Relaxed structures from a DFT study of Ge on Zr's site next to Nb on Zr's site in ZrO2 (P21/c)

They can include metastable forms and reference structures, such as a clean host or a free molecule. Learned potentials proposed many of the starting structures, and made any amorphous part.

A periodic cell (GeNbO96Zr46, charge +1), relaxed in HSE06:
144
Lattice="-4.2653 -10.3944 -5.2491 4.2653 -10.3944 5.2491 -11.1837 5.1972 5.2491" pbc="T T T"
Zr -3.365 -10.237 -3.733
O -4.927 -9.061 -2.794
O -4.479 -6.516 -2.485
O -4.534 -11.714 -2.441
O -2.632 -14.701 -1.85
O -7.731 -9.495 -1.882
O -2.572 -4.254 -1.865
O -2.613 -9.511 -1.846
Zr -6.049 -10.603 -1.48
Zr -6.024 -5.394 -1.504
Zr -3.799 -13.213 -1.087
Zr -8.937 -8.017 -1.102
Zr -3.792 -8.022 -1.114
O -2.115 -17.297 -0.773
O -7.264 -12.071 -0.771
O -2.103 -12.101 -0.775
O -12.439 -6.864 -0.753
O -7.242 -6.883 -0.78
O -2.108 -6.883 -0.788
O -0.221 -14.365 -0.126
O -5.368 -14.335 -0.14
O -10.507 -9.128 -0.135
O -5.362 -9.123 -0.131
O -0.242 -9.129 -0.133
O -0.246 -3.961 -0.125
O -10.53 -3.942 -0.126
O -5.262 -3.896 -0.128
O -10.069 -6.476 0.115
O -4.921 -6.442 0.142
O -4.926 -11.66 0.154
O 0.326 -1.561 0.437
O -2.895 -3.426 0.746
O -3.036 -13.907 0.787
O -8.169 -8.721 0.764
O -3.035 -8.694 0.78
O -13.421 -3.515 0.766
O -8.169 -3.523 0.767
Zr -1.384 -17.965 1.124
Zr -6.498 -12.777 1.108
Zr -1.338 -12.782 1.107
Zr -11.635 -7.593 1.092
Zr -6.484 -7.565 1.108
Zr -1.338 -7.57 1.093
Zr -11.676 -2.39 1.079
Zr -6.483 -2.374 1.095
Nb -1.305 -2.308 1.135
Zr -4.251 -15.376 1.527
Zr 0.889 -15.392 1.518
Zr -9.396 -10.182 1.52
Zr -4.241 -10.169 1.536
Zr 0.882 -10.165 1.499
Zr -9.402 -4.982 1.519
Zr 0.897 -4.973 1.503
Zr -4.218 -4.947 1.518
Zr -4.268 0.223 1.511
O -7.703 -11.314 1.85
O -2.528 -11.294 1.846
O -2.54 -6.077 1.827
O -2.496 -0.974 1.815
O -7.694 -0.907 1.832
O -2.544 -16.511 1.86
O -12.835 -6.12 1.861
O -7.704 -6.119 1.856
O -0.687 -3.766 2.431
O -5.81 -14.267 2.495
O -0.647 -14.246 2.506
O -10.969 -9.078 2.498
O -5.809 -9.054 2.505
O -0.62 -9.05 2.506
O -10.98 -3.868 2.489
O -5.806 -3.858 2.483
O -5.805 1.333 2.488
O -5.373 -16.924 2.744
O -10.525 -11.745 2.744
O -10.505 -6.54 2.748
O -0.229 -6.51 2.75
O -10.529 -1.326 2.737
O -5.354 -1.324 2.736
O -5.364 -11.729 2.761
O -0.186 -11.716 2.754
O -5.353 -6.505 2.77
O -8.62 -14.662 3.373
O -3.466 -14.683 3.403
O -8.63 -9.487 3.402
O -3.467 -9.475 3.403
O 1.73 -9.51 3.4
O -8.634 -4.288 3.389
O -3.46 -4.253 3.368
O -8.633 0.923 3.389
Zr -6.942 -15.827 3.724
Zr -12.091 -10.634 3.71
Zr -6.948 -10.637 3.737
Zr -1.78 -10.618 3.728
Zr -12.081 -5.425 3.721
Zr -6.945 -5.419 3.732
Zr -1.796 -5.423 3.726
Zr -12.079 -0.223 3.722
Zr -6.948 -0.21 3.718
Zr -9.888 -13.281 4.125
Zr 0.549 -13.156 4.129
Zr -9.839 -8.026 4.145
Zr 0.475 -8.023 4.146
Zr -9.848 -2.816 4.131
Zr -4.697 -2.813 4.146
Zr -4.691 -13.22 4.151
Zr -4.704 -8.024 4.158
Zr -9.875 2.39 4.179
O -8.17 -12.114 4.459
O -2.977 -12.089 4.466
O 2.358 -11.959 4.498
O -8.155 -6.874 4.501
O -3.005 -6.862 4.475
O -8.151 -1.688 4.451
O -11.409 -14.685 4.951
O -6.269 -9.139 5.132
O -1.108 -9.133 5.123
O -6.257 -3.938 5.108
O -10.986 -11.743 5.377
O -5.825 -11.677 5.376
O -0.622 -11.655 5.366
O -10.955 -6.471 5.376
O -5.828 -6.486 5.45
O -0.65 -6.477 5.374
O -10.954 -1.279 5.366
O -5.814 -1.268 5.366
O -9.089 -8.694 6.038
O -3.914 -8.718 6.009
O 1.226 -8.728 6.015
O -9.087 -3.512 6.004
O -3.925 -3.529 6.012
O -9.023 1.619 6.001
Zr -2.234 -7.574 6.349
Zr -7.392 -2.378 6.335
Zr -7.41 -7.573 6.387
Zr -5.135 -10.172 6.771
Zr -5.154 -4.966 6.787
O -8.596 -11.302 7.083
O -3.48 -6.145 7.122
O -8.605 -0.928 7.098
O -8.587 -6.066 7.156
O -6.761 -3.873 7.717
O -6.684 -9.019 7.751
O -6.411 -6.411 8.204
Ge -7.931 -5.354 8.813

A periodic cell (GeNbO96Zr46, charge -1), relaxed in HSE06:
144
Lattice="-4.2653 -10.3944 -5.2491 4.2653 -10.3944 5.2491 -11.1837 5.1972 5.2491" pbc="T T T"
Zr -3.359 -10.173 -3.725
O -4.919 -9.058 -2.742
O -4.467 -11.7 -2.507
O -4.543 -6.527 -2.514
O -2.627 -14.721 -1.814
O -7.761 -9.493 -1.832
O -2.595 -9.488 -1.84
O -2.614 -4.321 -1.841
Zr -6.059 -10.602 -1.54
Zr -6.064 -5.414 -1.524
Zr -3.823 -13.197 -1.139
Zr -8.966 -8.011 -1.084
Zr -3.812 -8.017 -1.09
O -1.934 -17.369 -0.801
O -7.255 -12.09 -0.795
O -2.107 -12.112 -0.767
O -12.399 -6.895 -0.784
O -7.251 -6.899 -0.801
O -2.119 -6.887 -0.778
O -0.204 -9.122 -0.18
O -10.504 -3.923 -0.166
O -0.214 -19.526 -0.106
O -5.355 -14.27 -0.136
O -0.24 -14.326 -0.114
O -10.54 -9.136 -0.087
O -5.399 -9.123 -0.131
O -0.232 -3.95 -0.125
O -5.398 -3.949 -0.134
O -4.92 -11.645 0.106
O -10.078 -6.463 0.133
O -4.935 -6.465 0.113
O -3.094 -13.961 0.819
O -8.202 -8.686 0.798
O -3.071 -8.711 0.768
O -13.324 -3.508 0.775
O -8.183 -3.498 0.771
O -3.044 -3.522 0.779
Zr -1.329 -17.979 1.099
Zr -6.49 -12.764 1.069
Zr -1.33 -12.756 1.124
Zr -11.652 -7.583 1.108
Zr -6.487 -7.585 1.099
Zr -1.33 -7.583 1.109
Zr -11.628 -2.379 1.078
Zr -6.479 -2.364 1.088
Zr -1.353 -2.369 1.092
Zr 0.906 -15.369 1.523
Nb -4.248 -15.326 1.5
Zr -9.405 -10.177 1.529
Zr -4.239 -10.18 1.525
Zr 0.883 -10.151 1.532
Zr -9.391 -4.977 1.511
Zr -4.252 -4.99 1.529
Zr 0.868 -5.006 1.516
Zr -4.286 0.229 1.526
O -2.644 -16.448 1.782
O -7.693 -11.283 1.822
O -12.843 -6.094 1.847
O -7.69 -6.093 1.824
O -7.69 -0.888 1.834
O -2.549 -0.907 1.835
O -2.596 -11.366 1.851
O -2.661 -6.18 1.867
O -0.799 -9.201 2.335
O -5.753 -14.301 2.422
O -0.692 -14.268 2.499
O -10.97 -9.054 2.518
O -5.818 -9.068 2.497
O -10.96 -3.869 2.467
O -5.82 -3.858 2.504
O -0.677 -3.8 2.502
O -0.322 -6.377 2.556
O -5.832 1.361 2.586
O -5.384 -11.756 2.735
O -0.208 -11.754 2.739
O -10.504 -11.724 2.743
O -10.507 -1.339 2.712
O -5.367 -1.328 2.743
O -5.333 -16.904 2.774
O -10.512 -6.529 2.755
O -5.381 -6.539 2.755
O -8.613 -14.671 3.401
O -3.526 -14.724 3.371
O -8.643 -9.498 3.416
O -3.505 -9.514 3.423
O 1.68 -9.54 3.4
O -8.633 -4.304 3.395
O -3.476 -4.296 3.408
O -8.652 0.882 3.433
Zr -6.93 -15.829 3.718
Zr -12.077 -10.605 3.716
Zr -6.929 -10.608 3.713
Zr -1.735 -10.551 3.736
Zr -12.082 -5.418 3.726
Zr -6.935 -5.417 3.723
Zr -1.77 -5.442 3.7
Zr -12.078 -0.233 3.713
Zr -6.933 -0.215 3.734
Zr -4.663 -13.186 4.144
Zr 0.454 -13.221 4.149
Zr -9.837 -2.814 4.126
Zr -4.693 -2.825 4.142
Zr -9.842 -13.207 4.152
Ge 0.733 -8.051 4.228
Zr -9.844 -8.013 4.156
Zr -4.675 -8.013 4.158
Zr -9.845 2.375 4.161
O 2.178 -12.127 4.442
O -8.126 -12.092 4.45
O -2.965 -12.097 4.458
O -8.137 -6.9 4.455
O -2.951 -6.922 4.474
O -8.118 -1.715 4.451
O -6.264 -9.131 5.116
O -6.256 -3.933 5.126
O -1.301 -9.266 5.309
O -10.931 -1.281 5.304
O -10.893 -11.653 5.394
O -5.788 -11.653 5.353
O -0.607 -11.707 5.365
O -10.968 -6.463 5.38
O -5.805 -6.455 5.369
O -5.799 -1.267 5.37
O -10.953 3.93 5.371
O -0.741 -6.238 5.538
O -9.081 -8.696 6.035
O -9.079 -3.49 6.027
O -3.918 -3.502 6.025
O 1.258 -8.726 6.064
O -3.976 -8.643 6.075
O -9.095 1.733 6.051
Zr -7.369 -7.571 6.349
Zr -7.382 -2.381 6.348
Zr -2.194 -7.589 6.354
Zr -5.128 -10.164 6.771
Zr -5.121 -4.982 6.78
O -8.578 -11.308 7.083
O -8.569 -6.108 7.075
O -3.435 -6.105 7.108
O -8.565 -0.876 7.066
O -6.709 -9.062 7.751
O -6.691 -3.863 7.756
O -6.234 -6.535 7.994
Zr -7.819 -5.423 8.961

A periodic cell (GeNbO96Zr46, charge -2, net moment 1 μB), relaxed in HSE06:
144
Lattice="-4.2653 -10.3944 -5.2491 4.2653 -10.3944 5.2491 -11.1837 5.1972 5.2491" pbc="T T T"
Zr -3.363 -10.177 -3.721
O -4.922 -9.064 -2.73
O -4.457 -11.721 -2.497
O -4.473 -6.54 -2.495
O -2.597 -14.682 -1.841
O -7.744 -9.491 -1.844
O -2.597 -9.499 -1.836
O -2.622 -4.293 -1.836
Zr -6.041 -10.616 -1.528
Zr -6.047 -5.424 -1.526
Zr -3.8 -13.203 -1.091
Zr -8.963 -8.03 -1.097
Zr -3.803 -8.023 -1.092
O -2.108 -17.286 -0.782
O -7.255 -12.08 -0.777
O -2.089 -12.098 -0.799
O -12.393 -6.911 -0.801
O -7.25 -6.922 -0.791
O -2.104 -6.908 -0.797
O -0.233 -9.13 -0.152
O -0.197 -19.53 -0.122
O -5.39 -14.289 -0.126
O -0.228 -14.324 -0.112
O -10.541 -9.136 -0.097
O -5.365 -9.14 -0.101
O -5.385 -3.957 -0.12
O -10.542 -3.94 -0.126
O -0.221 -3.942 -0.121
O -4.901 -11.642 0.121
O -10.067 -6.465 0.105
O -4.918 -6.473 0.125
O -4.799 -1.4 0.284
O -3.037 -13.918 0.777
O -8.215 -8.697 0.792
O -3.065 -8.72 0.807
O -13.343 -3.485 0.801
O -8.205 -3.51 0.792
O -3.009 -3.541 0.78
Zr -1.341 -17.98 1.096
Zr -6.479 -12.753 1.099
Zr -1.325 -12.752 1.104
Zr -11.638 -7.58 1.093
Zr -6.497 -7.58 1.097
Zr -1.328 -7.571 1.11
Zr -11.641 -2.371 1.1
Zr -6.469 -2.363 1.088
Zr -1.351 -2.382 1.095
Zr -4.246 -15.366 1.518
Zr 0.885 -15.355 1.541
Zr -9.412 -10.18 1.543
Nb -4.287 -10.152 1.531
Zr 0.874 -10.19 1.547
Zr -9.4 -4.976 1.51
Zr -4.24 -4.969 1.514
Zr 0.889 -4.979 1.538
Zr -4.258 0.21 1.512
O -2.556 -16.518 1.841
O -7.718 -11.299 1.844
O -2.621 -11.331 1.794
O -12.835 -6.088 1.818
O -7.692 -6.093 1.829
O -2.549 -6.104 1.845
O -7.697 -0.896 1.84
O -2.519 -0.912 1.857
O -0.519 -8.921 2.426
O -5.824 -14.264 2.493
O -0.723 -14.298 2.51
O -10.981 -9.056 2.515
O -5.915 -9.056 2.489
O -10.964 -3.862 2.49
O -5.815 -3.86 2.502
O -0.671 -3.847 2.51
O -0.05 -11.852 2.586
O -5.847 1.315 2.562
O -5.362 -16.949 2.737
O -5.383 -11.737 2.729
O -10.504 -6.538 2.717
O -5.368 -6.532 2.747
O -10.524 -1.332 2.748
O -10.525 -11.726 2.762
O -0.211 -6.467 2.766
O -5.384 -1.327 2.8
O -8.638 -14.699 3.424
O -3.513 -14.733 3.424
O -3.736 -9.62 3.378
O -8.658 -9.511 3.428
O 1.694 -9.509 3.413
O -8.641 -4.305 3.405
O -3.497 -4.3 3.422
O -8.654 0.892 3.415
Ge -2.083 -10.666 3.621
Zr -6.929 -15.819 3.704
Zr -12.093 -10.617 3.738
Zr -6.926 -10.607 3.712
Zr -12.07 -5.418 3.712
Zr -6.936 -5.41 3.716
Zr -1.78 -5.413 3.733
Zr -12.105 -0.21 3.721
Zr -6.938 -0.22 3.739
Zr 0.41 -13.154 4.141
Zr -9.836 -13.207 4.154
Zr -4.694 -13.224 4.152
Zr 0.447 -8.054 4.156
Zr -9.848 -8.009 4.15
Zr -4.72 -8.002 4.154
Zr -9.846 -2.827 4.154
Zr -4.695 -2.814 4.157
Zr -9.845 2.376 4.153
O -2.968 -6.955 4.425
O -8.124 -6.909 4.443
O -3.007 -12.16 4.462
O -8.131 -12.097 4.461
O 2.182 -12.107 4.451
O -8.147 -1.703 4.466
O -6.276 -9.127 5.134
O -6.26 -3.934 5.123
O -0.997 -8.982 5.314
O -10.944 -6.445 5.301
O -10.95 -11.654 5.376
O -5.808 -11.657 5.369
O -5.803 -6.459 5.367
O -0.664 -6.4 5.363
O -10.957 -1.267 5.376
O -5.82 -1.268 5.394
O -10.945 3.927 5.375
O 1.34 -8.782 6.011
O -9.088 -8.678 6.042
O -3.937 -8.692 6.032
O -9.067 -3.51 6.015
O -3.935 -3.48 6.048
O -9.081 1.705 6.042
Zr -2.191 -7.612 6.342
Zr -7.381 -7.57 6.351
Zr -7.393 -2.389 6.352
Zr -5.13 -10.175 6.773
Zr -5.122 -4.976 6.777
O -8.582 -11.279 7.079
O -8.524 -6.062 7.063
O -3.419 -6.071 7.066
O -8.583 -0.898 7.091
O -6.712 -9.058 7.754
O -6.689 -3.856 7.754
O -6.223 -6.536 7.998
Zr -7.811 -5.419 8.971

A periodic cell (GeNbO96Zr46, charge +1), relaxed in DD-r2SCAN (20.6% exact exchange):
144
Lattice="-4.2734 -10.3983 -5.2344 4.2734 -10.3983 5.2344 -11.1317 5.1992 5.2344" pbc="T T T"
Zr -3.375 -10.241 -3.719
O -4.935 -9.061 -2.774
O -4.468 -6.518 -2.483
O -4.527 -11.717 -2.439
O -7.732 -9.514 -1.858
O -2.65 -14.725 -1.822
O -2.631 -9.533 -1.818
O -2.586 -4.268 -1.84
Zr -6.039 -10.6 -1.473
Zr -6.011 -5.388 -1.498
Zr -3.797 -13.209 -1.081
Zr -8.919 -8.011 -1.097
Zr -3.79 -8.016 -1.107
O -2.095 -17.325 -0.788
O -7.236 -12.091 -0.779
O -2.086 -12.125 -0.79
O -12.394 -6.883 -0.766
O -7.209 -6.903 -0.793
O -2.091 -6.903 -0.802
O -0.241 -19.884 -0.282
O -0.231 -14.366 -0.118
O -5.363 -14.339 -0.13
O -10.485 -9.13 -0.127
O -5.356 -9.126 -0.12
O -0.251 -9.129 -0.125
O -0.259 -3.954 -0.114
O -10.51 -3.941 -0.117
O -5.255 -3.893 -0.118
O -4.906 -11.661 0.149
O -10.034 -6.472 0.111
O -4.899 -6.439 0.137
O 0.333 -1.553 0.429
O -3.042 -13.887 0.806
O -8.16 -8.701 0.783
O -3.042 -8.671 0.801
O -13.399 -3.49 0.788
O -8.16 -3.501 0.785
O -2.894 -3.407 0.757
Zr -1.372 -17.978 1.12
Zr -6.476 -12.786 1.109
Zr -1.33 -12.788 1.106
Zr -11.599 -7.598 1.091
Zr -6.461 -7.57 1.107
Zr -1.331 -7.575 1.092
Zr -11.64 -2.392 1.08
Zr -6.46 -2.378 1.093
Nb -1.295 -2.306 1.13
Zr -4.234 -15.385 1.524
Zr 0.889 -15.397 1.516
Zr -9.366 -10.189 1.518
Zr -4.227 -10.175 1.535
Zr 0.882 -10.17 1.499
Zr -9.373 -4.986 1.517
Zr 0.896 -4.976 1.502
Zr -4.202 -4.95 1.515
Zr -4.251 0.22 1.51
O -2.514 -16.496 1.837
O -7.66 -11.295 1.832
O -2.5 -11.273 1.823
O -12.779 -6.098 1.839
O -7.662 -6.097 1.836
O -2.51 -6.054 1.804
O -2.474 -0.957 1.8
O -7.651 -0.883 1.811
O -0.684 -3.761 2.434
O -5.792 -14.269 2.497
O -0.644 -14.246 2.508
O -10.938 -9.078 2.499
O -5.794 -9.053 2.509
O -0.619 -9.051 2.507
O -10.949 -3.864 2.49
O -5.79 -3.856 2.487
O -5.787 1.338 2.489
O -5.342 -16.929 2.732
O -10.48 -11.756 2.732
O -5.333 -11.733 2.749
O -0.17 -11.718 2.742
O -10.46 -6.541 2.736
O -0.212 -6.513 2.738
O -10.483 -1.324 2.725
O -5.324 -1.325 2.726
O -5.32 -6.505 2.758
O -8.602 -14.683 3.384
O -3.46 -14.708 3.414
O -8.612 -9.509 3.415
O -3.463 -9.496 3.415
O 1.727 -9.525 3.406
O -8.614 -4.307 3.4
O -3.452 -4.268 3.377
O -8.612 0.906 3.399
Zr -6.908 -15.824 3.716
Zr -12.044 -10.629 3.702
Zr -6.915 -10.632 3.73
Zr -1.762 -10.613 3.72
Zr -12.034 -5.419 3.713
Zr -6.911 -5.412 3.723
Zr -1.774 -5.416 3.716
Zr -12.03 -0.212 3.715
Zr -6.914 -0.202 3.71
Zr -9.85 -13.277 4.121
Zr -4.664 -13.217 4.142
Zr 0.566 -13.148 4.12
Zr -9.799 -8.019 4.136
Zr 0.487 -8.02 4.135
Zr -9.808 -2.809 4.121
Zr -4.672 -2.806 4.14
Zr -4.679 -8.017 4.15
Zr -9.835 2.401 4.169
O -8.119 -12.135 4.434
O -2.938 -12.113 4.437
O -2.966 -6.88 4.446
O -8.097 -1.707 4.425
O 2.381 -11.961 4.47
O -8.102 -6.893 4.474
O -6.242 -9.14 5.128
O -1.094 -9.135 5.116
O -6.23 -3.939 5.11
O -0.594 -11.654 5.347
O -10.898 -1.27 5.346
O -5.773 -1.264 5.349
O -10.928 -11.737 5.359
O -5.783 -11.677 5.357
O -10.898 -6.467 5.356
O -5.785 -6.484 5.432
O -0.621 -6.475 5.355
O -9.06 -8.669 6.043
O -3.896 -8.698 6.012
O 1.231 -8.711 6.017
O -9.056 -3.49 6.006
O -3.91 -3.509 6.019
O -8.988 1.639 6.002
Zr -2.203 -7.579 6.332
Zr -7.35 -2.383 6.321
Zr -7.367 -7.576 6.374
Zr -5.097 -10.178 6.754
Zr -5.121 -4.974 6.777
O -8.529 -11.278 7.047
O -3.432 -6.125 7.088
O -8.52 -6.044 7.125
O -8.541 -0.906 7.064
O -6.644 -9.016 7.739
O -6.743 -3.884 7.717
O -6.357 -6.405 8.18
Ge -7.869 -5.334 8.781

A periodic cell (GeNbO96Zr46, charge -1), relaxed in DD-r2SCAN (20.6% exact exchange):
144
Lattice="-4.2734 -10.3983 -5.2344 4.2734 -10.3983 5.2344 -11.1317 5.1992 5.2344" pbc="T T T"
Zr -3.365 -10.182 -3.713
O -4.924 -9.058 -2.727
O -4.458 -11.707 -2.504
O -4.532 -6.53 -2.509
O -2.644 -14.753 -1.786
O -7.759 -9.514 -1.811
O -2.611 -9.514 -1.814
O -2.63 -4.345 -1.815
Zr -6.046 -10.601 -1.533
Zr -6.051 -5.411 -1.517
Zr -3.817 -13.199 -1.133
Zr -8.945 -8.009 -1.079
Zr -3.807 -8.014 -1.083
O -1.91 -17.412 -0.821
O -7.223 -12.113 -0.807
O -2.088 -12.138 -0.783
O -12.349 -6.922 -0.799
O -7.219 -6.922 -0.815
O -2.101 -6.91 -0.792
O -0.21 -9.126 -0.172
O -10.483 -3.925 -0.157
O -0.219 -19.538 -0.096
O -5.347 -14.274 -0.126
O -0.247 -14.334 -0.106
O -10.517 -9.141 -0.079
O -5.391 -9.129 -0.122
O -5.391 -3.951 -0.125
O -0.239 -3.953 -0.117
O -4.898 -11.648 0.102
O -10.042 -6.463 0.128
O -4.916 -6.466 0.11
O -3.094 -13.949 0.835
O -8.192 -8.667 0.816
O -3.074 -8.695 0.786
O -13.301 -3.484 0.796
O -8.174 -3.478 0.79
O -3.048 -3.503 0.797
Zr -1.318 -17.991 1.101
Zr -6.467 -12.773 1.07
Zr -1.323 -12.767 1.122
Zr -11.613 -7.59 1.108
Zr -6.465 -7.591 1.099
Zr -1.321 -7.59 1.11
Zr -11.59 -2.384 1.077
Zr -6.457 -2.37 1.089
Zr -1.344 -2.376 1.091
Zr 0.908 -15.379 1.523
Nb -4.234 -15.337 1.498
Zr -9.374 -10.185 1.528
Zr -4.224 -10.189 1.523
Zr 0.883 -10.159 1.531
Zr -9.361 -4.984 1.509
Zr -4.238 -4.995 1.528
Zr 0.871 -5.012 1.513
Zr -4.27 0.223 1.522
O -2.616 -16.438 1.76
O -2.573 -11.356 1.831
O -7.648 -11.263 1.801
O -2.637 -6.163 1.847
O -12.781 -6.071 1.823
O -7.646 -6.073 1.803
O -7.647 -0.868 1.816
O -2.521 -0.886 1.813
O -0.798 -9.207 2.334
O -5.736 -14.306 2.425
O -0.688 -14.272 2.5
O -10.938 -9.056 2.521
O -5.801 -9.069 2.499
O -0.31 -6.378 2.544
O -10.927 -3.868 2.468
O -5.803 -3.857 2.506
O -0.673 -3.8 2.504
O -5.811 1.365 2.586
O -5.353 -11.762 2.724
O -0.191 -11.761 2.728
O -10.457 -11.73 2.733
O -10.464 -6.534 2.744
O -5.35 -6.543 2.745
O -10.46 -1.342 2.701
O -5.335 -1.329 2.734
O -5.296 -16.909 2.76
O -8.593 -14.7 3.415
O -3.517 -14.749 3.38
O 1.669 -9.563 3.421
O -8.622 -9.523 3.429
O -3.5 -9.539 3.434
O -8.613 -4.329 3.409
O -3.47 -4.316 3.42
O -8.632 0.859 3.447
Zr -6.894 -15.83 3.709
Zr -12.03 -10.605 3.71
Zr -6.895 -10.606 3.707
Zr -1.717 -10.552 3.729
Zr -12.032 -5.413 3.717
Zr -6.9 -5.414 3.716
Zr -1.747 -5.439 3.693
Zr -12.027 -0.227 3.705
Zr -6.899 -0.211 3.728
Zr -9.8 -13.207 4.143
Zr -4.636 -13.187 4.134
Zr 0.468 -13.221 4.139
Zr -9.802 -8.011 4.147
Zr -4.647 -8.01 4.149
Zr -9.794 -2.81 4.117
Zr -4.665 -2.821 4.134
Ge 0.77 -8.059 4.221
Zr -9.802 2.382 4.151
O 2.205 -12.154 4.413
O -8.071 -12.119 4.421
O -2.926 -12.123 4.432
O -8.082 -6.924 4.428
O -2.912 -6.944 4.447
O -8.061 -1.74 4.423
O -6.234 -9.135 5.112
O -6.226 -3.936 5.122
O -5.745 -11.654 5.334
O -0.578 -11.71 5.349
O -1.289 -9.278 5.302
O -10.872 -1.278 5.285
O -10.841 -11.654 5.377
O -10.911 -6.462 5.362
O -5.763 -6.456 5.352
O -5.756 -1.265 5.353
O -10.895 3.933 5.352
O -0.715 -6.233 5.519
O -9.05 -8.674 6.042
O -9.047 -3.469 6.035
O -3.901 -3.48 6.031
O 1.262 -8.709 6.054
O -3.955 -8.626 6.079
O -9.064 1.759 6.059
Zr -7.324 -7.578 6.335
Zr -2.16 -7.597 6.334
Zr -7.335 -2.387 6.335
Zr -5.088 -10.172 6.754
Zr -5.081 -4.99 6.764
O -8.511 -11.288 7.046
O -8.503 -6.084 7.041
O -8.497 -0.853 7.029
O -3.383 -6.088 7.073
O -6.667 -9.063 7.737
O -6.65 -3.863 7.744
O -6.18 -6.539 7.969
Zr -7.76 -5.421 8.941

A periodic cell (GeNbO96Zr46, charge -2, net moment 1 μB), relaxed in DD-r2SCAN (20.6% exact exchange):
144
Lattice="-4.2734 -10.3983 -5.2344 4.2734 -10.3983 5.2344 -11.1317 5.1992 5.2344" pbc="T T T"
Zr -3.369 -10.184 -3.711
O -4.925 -9.064 -2.716
O -4.447 -11.727 -2.495
O -4.463 -6.543 -2.494
O -2.612 -14.703 -1.818
O -7.748 -9.517 -1.818
O -2.612 -9.522 -1.814
O -2.637 -4.315 -1.814
Zr -6.03 -10.614 -1.524
Zr -6.036 -5.42 -1.52
Zr -3.795 -13.202 -1.086
Zr -8.945 -8.027 -1.094
Zr -3.798 -8.02 -1.089
O -2.088 -17.311 -0.798
O -7.221 -12.109 -0.795
O -2.075 -12.117 -0.808
O -12.344 -6.936 -0.82
O -7.216 -6.947 -0.81
O -2.086 -6.93 -0.814
O -0.204 -19.538 -0.116
O -5.383 -14.296 -0.119
O -0.235 -14.329 -0.106
O -10.519 -9.141 -0.091
O -5.359 -9.144 -0.096
O -0.24 -9.134 -0.146
O -5.378 -3.959 -0.113
O -10.521 -3.942 -0.12
O -0.228 -3.945 -0.114
O -4.882 -11.64 0.117
O -10.032 -6.463 0.1
O -4.897 -6.473 0.119
O -4.777 -1.4 0.279
O -3.042 -13.9 0.795
O -8.207 -8.674 0.811
O -3.066 -8.705 0.823
O -13.319 -3.463 0.817
O -8.196 -3.482 0.807
O -3.01 -3.524 0.798
Zr -1.329 -17.99 1.093
Zr -6.458 -12.764 1.096
Zr -1.315 -12.761 1.104
Zr -11.6 -7.586 1.091
Zr -6.475 -7.584 1.093
Zr -1.32 -7.578 1.107
Zr -11.603 -2.376 1.097
Zr -6.445 -2.366 1.085
Zr -1.341 -2.387 1.093
Zr -4.23 -15.377 1.514
Zr 0.888 -15.365 1.536
Zr -9.382 -10.187 1.538
Nb -4.276 -10.161 1.527
Zr 0.874 -10.196 1.546
Zr -9.368 -4.979 1.505
Zr -4.225 -4.976 1.511
Zr 0.891 -4.984 1.534
Zr -4.242 0.207 1.506
O -2.526 -16.501 1.818
O -7.673 -11.276 1.818
O -2.594 -11.319 1.789
O -12.776 -6.067 1.795
O -7.645 -6.068 1.802
O -2.521 -6.084 1.821
O -7.653 -0.872 1.814
O -2.49 -0.89 1.833
O -0.508 -8.916 2.422
O -5.806 -14.268 2.493
O -0.718 -14.301 2.508
O -10.947 -9.055 2.513
O -5.895 -9.052 2.488
O -10.93 -3.86 2.489
O -5.797 -3.856 2.5
O -0.667 -3.846 2.51
O -0.031 -11.861 2.575
O -5.83 1.319 2.561
O -5.329 -16.957 2.724
O -10.478 -11.731 2.747
O -5.356 -11.747 2.715
O -10.456 -6.54 2.705
O -5.335 -6.535 2.733
O -10.477 -1.333 2.734
O -0.193 -6.467 2.754
O -5.354 -1.327 2.786
O -3.508 -14.76 3.436
O -8.618 -14.728 3.434
O -3.739 -9.659 3.391
O -8.637 -9.537 3.438
O 1.688 -9.532 3.423
O -8.62 -4.328 3.413
O -3.493 -4.325 3.435
O -8.634 0.87 3.424
Ge -2.093 -10.673 3.609
Zr -6.895 -15.819 3.694
Zr -12.043 -10.615 3.727
Zr -6.892 -10.605 3.703
Zr -12.021 -5.413 3.703
Zr -6.901 -5.405 3.706
Zr -1.76 -5.41 3.723
Zr -12.055 -0.204 3.712
Zr -6.904 -0.215 3.729
Zr -9.794 -13.207 4.141
Zr -4.671 -13.224 4.137
Zr 0.425 -13.153 4.129
Zr 0.457 -8.051 4.144
Zr -9.805 -8.005 4.138
Zr -4.691 -8 4.141
Zr -9.804 -2.822 4.142
Zr -4.669 -2.808 4.146
Zr -9.803 2.383 4.141
O -2.965 -12.183 4.422
O -8.074 -12.125 4.427
O 2.21 -12.133 4.421
O -2.926 -6.985 4.389
O -8.068 -6.932 4.41
O -8.09 -1.726 4.432
O -6.246 -9.132 5.126
O -6.23 -3.937 5.115
O -5.764 -11.659 5.348
O -0.975 -8.983 5.307
O -5.758 -6.46 5.344
O -10.887 -6.444 5.283
O -0.635 -6.4 5.342
O -10.889 -11.655 5.354
O -10.898 -1.265 5.355
O -5.776 -1.266 5.373
O -10.886 3.932 5.354
O 1.348 -8.764 6.014
O -9.054 -8.659 6.042
O -3.92 -8.673 6.033
O -9.032 -3.491 6.015
O -9.048 1.73 6.043
O -3.92 -3.456 6.052
Zr -7.336 -7.576 6.334
Zr -2.162 -7.619 6.325
Zr -7.347 -2.394 6.335
Zr -5.093 -10.183 6.754
Zr -5.084 -4.983 6.757
O -8.514 -11.26 7.04
O -8.457 -6.041 7.024
O -3.366 -6.048 7.024
O -8.515 -0.874 7.051
O -6.671 -9.057 7.738
O -6.648 -3.854 7.738
O -6.168 -6.54 7.969
Zr -7.754 -5.415 8.946
